{"compound": "Ti3NbC3H", "space_group": "R3m", "method": "r²SCAN", "shear modulus [GPa]": 159, "Young's modulus [GPa]": 386}
{"compound": "tetragonal TiH2(101)/cubic MgS(100) Schottky contact", "method": "r2SCAN+rVV10 with HSE06 band edges", "remark": "this method failed a lab check: a barrier's change between two metals on one substrate", "electron barrier [eV]": 1.34, "hole barrier [eV]": 2.49}